DFT results

HfCrCuS4 [Cm, monoclinic] by r2SCAN meta-GGA => band gap pressure coefficient -53.4 meV/GPa, theoretical slope of Eg versus the natural logarithm of volume 3.51 eV, theoretical hydrostatic deformation potential of the lowest direct gap (dE/d ln V) 2.88 eV, log-log slope of magnetic moment versus volume 0.28, bulk modulus of elasticity 65.9 GPa
Au2CaSi [Cmcm, orthorhombic] by r2SCAN meta-GGA => N(EF) with SOC 0.28 per eV per atom
Fr2ZnSe2 [Ibam] by r2SCAN+rVV10 => electron band mass 0.22 m_0
YAuAl [Pnma] by r2SCAN meta-GGA => imaginary part of the interband dielectric function at 0.5 eV 46, imaginary part of the interband dielectric function at 0.75 eV 35, imaginary part of the interband dielectric function at 1 eV 33, imaginary part of the interband dielectric function at 1.25 eV 27, imaginary part of the interband dielectric function at 1.5 eV 21, imaginary part of the interband dielectric function at 2 eV 16
C14H16MgN2O12 [P-1] by r2SCAN+rVV10 shifted to the HSE06 gap => n at 589 nm along the indicatrix axis 24° from the crystallographic c axis 1.56, index of refraction at 589 nm along a principal axis tilted 48° from a 1.86, real part of the refractive index at 589 nm with the electric field 50° off the b axis 1.89
CoV12Si3 [Pmmm, orthorhombic] by r2SCAN meta-GGA => plasma energy ħω_p 2.30 eV, Fermi velocity vF (rms) 1.70 ×10⁵ m/s, resistivity–mean free path product (ρλ) 17.6 ×10⁻¹⁶ Ω m², minimum plasma frequency 2.14 eV, largest intraband plasma frequency 2.40 eV, ρ × λ (best axis) 15.7 ×10⁻¹⁶ Ω m²
Mn4ZnSe8 [F-43m, cubic] by r2SCAN meta-GGA => Vzz(Zn) 0.00 ×10²¹ V/m², Vzz(Mn) -0.16 ×10²¹ V/m², (Vxx − Vyy)/Vzz at the Mn site 0.00, Mn quadrupolar coupling magnitude 1.25 MHz, highest-frequency Mn NQR line 0.375 MHz
ZnCu4Ni [C2/m, monoclinic] by r2SCAN meta-GGA => imaginary part of the interband dielectric function at 3 eV 7.7, imaginary part of the interband dielectric function at 5 eV 7.2